According to DFT (PBEsol), SrLa in P-6m2, #187 has a density of states within about 0.2 eV of the Fermi level of 1.708 states/eV per atom and a mean Fermi velocity of 2.293 10⁵ m/s.
According to r2SCAN meta-GGA, the (110) ordered Zr0.5Ti0.5Si2 surface in F222, #22 (4.2 Å film) has a density of states within about 0.2 eV of the Fermi level of 0.350 states/eV per atom.
At the DFT (PBE) level, MoReSe4 in Cm shows a density of states within about 0.2 eV of the Fermi level of 0.409 states/eV per atom.
According to DFT (PBE), AuCuSn2 in P-3m1, #164 has a density of states within about 0.2 eV of the Fermi level of 0.318 states/eV per atom and a mean Fermi velocity of 11.40 10⁵ m/s.